Calculated properties

[DFT (r2SCAN)] W₂AlInO₈ in No. 47: D(E) averaged from about 0.4 eV below to about 0.4 eV above EF = 0.273 states/eV per atom